Simulation summary

According to r²SCAN, SrLaCuO4 [#107] has a calculated least direct gap of 0.68 eV.
According to r²SCAN, CdSnSe2 [#62] has a density of 5.63 g/cm³, an energy above competing phases of 38 meV/atom and a cohesive energy of 2.92 eV/atom.
According to r²SCAN, Gd2Te2Se [R-3m] has a shear modulus of 13 GPa and a Young's modulus of 31 GPa.
At the r²SCAN level, the (331) surface of Pd2ZnAl [Fm-3m] shows a work function of 4.61 eV.
According to r²SCAN, Sc2CI [#194] has a shear modulus of 60 GPa and a Young's modulus of 145 GPa.
At the r2SCAN+rVV10 level, KSb5S8 [#7] shows a bulk modulus of 24 GPa.
At the r²SCAN level, SmOBr [#129] shows an electronic permittivity by r2SCAN of 3.93.
According to r2SCAN+U, Ag6Mn5PoF36 [#1] has a bulk modulus of 29 GPa.